DFT results

1. amorphous In-Ga-Zn oxide (In:Ga:Zn = 2:3:1), O atom (bonded to 1 In and 2 Ga; 3.86 Å from the defect) at interstitial H (charge +1; as a hydroxyl; nearest metals Zn at 2.3 Å, Zn at 2.4 Å, Ga at 2.4 Å, Ga at 2.5 Å and In at 3.0 Å): r²SCAN (remark: such values missed their lab check; a learned potential made the glass) nuclear quadrupole coupling constant C_Q of ¹⁷O 3.99 MHz, asymmetry parameter η of the electric field gradient tensor 0.41
2. amorphous oxide of In and Zn in the atomic ratio 2:1, O atom (bonded to 1 In and 2 Zn; 3.79 Å from the defect) at interstitial H (charge -1; as H on metal; nearest metals Zn at 1.6 Å, Zn at 1.7 Å, In at 2.9 Å, In at 3.3 Å and Zn at 3.6 Å): r²SCAN (remark: such values missed their lab check; a learned potential made the glass; usually not the lowest form at this charge; includes a lasting rearrangement of the glass; the sign means little, as η is near 1) nuclear quadrupole coupling constant C_Q of ¹⁷O -2.48 MHz, asymmetry parameter η of the electric field gradient tensor 0.90
3. amorphous oxide of Ga and Zn in the atomic ratio 1:2, O atom (bonded to 1 Ga and 3 Zn at 1.94 to 2.06 Å), undefected host, quenched structure no. 3: HSE06 on r²SCAN geometries (remark: such values missed their lab check; a learned potential made the glass) nuclear quadrupole coupling constant C_Q of ¹⁷O -2.72 MHz
4. amorphous oxide of Ga and Zn in the atomic ratio 1:1, O atom (bonded to 3 Ga and 1 Zn at 1.88 to 2.18 Å), undefected host, quenched structure no. 6: HSE06 on r²SCAN geometries (remark: such values missed their lab check; a learned potential made the glass) nuclear quadrupole coupling constant C_Q of ¹⁷O 3.74 MHz
5. amorphous oxide of In and Ga in the atomic ratio 1:1, O atom (bonded to 1 In and 2 Ga; 3.56 Å from the defect) at an O vacancy holding two H (charge 0; as two H on metals; the missing O was bonded to 3 In and 1 Ga; nearest metals In at 1.9 Å, In at 2.1 Å, Ga at 2.4 Å, In at 2.5 Å and In at 3.9 Å): LAK on r²SCAN geometries (remark: such values missed their lab check; a learned potential made the glass) nuclear quadrupole coupling constant C_Q of ¹⁷O 4.56 MHz
6. amorphous oxide of Ga and Zn in the atomic ratio 5:1, O atom (bonded to 3 Ga at 1.85 to 1.87 Å), undefected host, quenched structure no. 6: HSE06 on r²SCAN geometries (remark: such values missed their lab check; a learned potential made the glass) nuclear quadrupole coupling constant C_Q of ¹⁷O 4.85 MHz
7. amorphous oxide of In and Zn in the atomic ratio 1:5, O atom (bonded to 2 In and 2 Zn; 2.90 Å from the defect) at an O vacancy holding one H (charge -1; as H on metal; the missing O was bonded to 4 Zn; nearest metals Zn at 1.9 Å, Zn at 1.9 Å, Zn at 2.0 Å, Zn at 2.5 Å and In at 3.0 Å): HSE06 on r²SCAN geometries (remark: such values missed their lab check; a learned potential made the glass; it may ionize in a larger cell; metals trap two of the electrons, and in HSE06 such forms are almost never as stable as charge +1; the sign means little, as η is near 1) nuclear quadrupole coupling constant C_Q of ¹⁷O 2.34 MHz
8. amorphous oxide of In and Ga in the atomic ratio 1:5, O atom (bonded to 3 Ga at 1.84 to 1.96 Å), undefected host, quenched structure no. 8: HSE06 on r²SCAN geometries (remark: such values missed their lab check; a learned potential made the glass) nuclear quadrupole coupling constant C_Q of ¹⁷O 6.37 MHz
9. amorphous oxide of In and Zn in the atomic ratio 1:3, O atom (bonded to 1 In and 3 Zn; 3.69 Å from the defect) at interstitial H (charge +1; as a hydroxyl; nearest metals Zn at 2.4 Å, Zn at 2.4 Å, Zn at 2.5 Å, Zn at 2.5 Å and In at 3.0 Å): r²SCAN (remark: such values missed their lab check; a learned potential made the glass; includes a lasting rearrangement of the glass) nuclear quadrupole coupling constant C_Q of ¹⁷O 1.10 MHz, asymmetry parameter η of the electric field gradient tensor 0.86
10. amorphous indium gallium zinc oxide with an atomic ratio of In:Ga:Zn = 3:1:1, O atom (bonded to 4 In; 3.57 Å from the defect) at an O vacancy (charge 0; the missing O was bonded to 4 In; nearest metals In at 1.8 Å, In at 1.9 Å, In at 2.3 Å, In at 2.8 Å and Zn at 3.8 Å): LAK on r²SCAN geometries (remark: such values missed their lab check; a learned potential made the glass; the structure isn't a minimum in HSE06; includes a lasting rearrangement of the glass) nuclear quadrupole coupling constant C_Q of ¹⁷O 1.95 MHz
11. Ga2O3 in the amorphous state, O atom (bonded to 3 Ga; 2.56 Å from the defect) (the lower in coupling of 2 such) at an O vacancy holding one H (charge +1; as H on metal; the missing O was bonded to 3 Ga; nearest metals Ga at 1.7 Å, Ga at 2.1 Å, Ga at 2.3 Å, Ga at 3.3 Å and Ga at 3.3 Å): LAK on r²SCAN geometries (remark: such values missed their lab check; a learned potential made the glass) nuclear quadrupole coupling constant C_Q of ¹⁷O 4.90 MHz
12. amorphous oxide of In and Ga in the atomic ratio 1:2, O atom (bonded to 1 In and 2 Ga; 2.48 Å from the defect) at an O vacancy with two H 3.5 and 4.1 Å away (charge 0; as two H on metals; the missing O was bonded to 1 In and 2 Ga; the metals nearest to the vacant site are Ga at 2.0 Å, In at 2.0 Å, Ga at 2.3 Å, In at 3.0 Å and In at 3.5 Å): LAK on r²SCAN geometries (remark: such values missed their lab check; a learned potential made the glass) nuclear quadrupole coupling constant C_Q of ¹⁷O 4.82 MHz
13. amorphous oxide of In and Ga in the atomic ratio 2:1, O atom (bonded to 2 In and 1 Ga; 2.95 Å from the defect) at interstitial H (charge +1; as a hydroxyl; nearest metals In at 2.6 Å, Ga at 2.6 Å, In at 2.7 Å, In at 2.8 Å and In at 3.5 Å): LAK on r²SCAN geometries (remark: such values missed their lab check; a learned potential made the glass) nuclear quadrupole coupling constant C_Q of ¹⁷O 4.36 MHz
14. amorphous Ga-Zn oxide (Ga:Zn = 1:5), O atom (neighbours Zn at 1.94 Å (which has 3 O), Zn at 1.96 Å (4 O), Zn at 2.01 Å (4 O), Zn at 2.03 Å (4 O); 2.75 Å from the defect) at an O vacancy holding one H (charge -1; as H on metal; the missing O was bonded to 5 Zn; nearest metals Zn at 2.0 Å, Zn at 2.0 Å, Zn at 2.2 Å, Zn at 2.4 Å and Zn at 2.5 Å): HSE06 on r²SCAN geometries (remark: such values missed their lab check; a learned potential made the glass; it may ionize in a larger cell; metals trap two of the electrons, and in HSE06 such forms are almost never as stable as charge +1) nuclear quadrupole coupling constant C_Q of ¹⁷O -3.29 MHz, asymmetry parameter η of the electric field gradient tensor 0.55
15. amorphous In-Ga-Zn oxide (In:Ga:Zn = 4:1:1), O atom (bonded to 4 In; to 3 In without the defect; 3.51 Å from the defect) at interstitial H (charge -1; as a hydroxyl; nearest metals Zn at 2.5 Å, In at 2.5 Å, In at 2.7 Å, In at 2.8 Å and In at 3.0 Å): LAK on r²SCAN geometries (remark: such values missed their lab check; a learned potential made the glass; metals trap two of the electrons, and in HSE06 such forms are almost never as stable as charge +1; includes a lasting rearrangement of the glass) nuclear quadrupole coupling constant C_Q of ¹⁷O 3.10 MHz
16. amorphous oxide of Ga and Zn in the atomic ratio 2:1, O atom (bonded to 1 Ga and 2 Zn; 3.06 Å from the defect) at an O vacancy holding one H (charge +1; as H on metal; the missing O was bonded to 2 Ga and 1 Zn; nearest metals Ga at 1.9 Å, Zn at 2.0 Å, Ga at 2.5 Å, Ga at 2.5 Å and Zn at 3.5 Å): r²SCAN (remark: such values missed their lab check; a learned potential made the glass; includes a lasting rearrangement of the glass) nuclear quadrupole coupling constant C_Q of ¹⁷O 5.10 MHz, asymmetry parameter η of the electric field gradient tensor 0.31